compound; symmetry; case; method; result
delafossite AlCuO2; R-3m; +2% uniaxial strain along [0001]; MS-PBEl; "energy relative to the unstrained cell 5.923 meV/atom; uniaxial stress, positive in tension 10.13 GPa"
AgCdLaSb2; P3m1; +1.5% shear strain between [11-20] and [1-100]; r2SCAN; "energy relative to the unstrained cell 0.638 meV/atom; shear stress 0.474 GPa"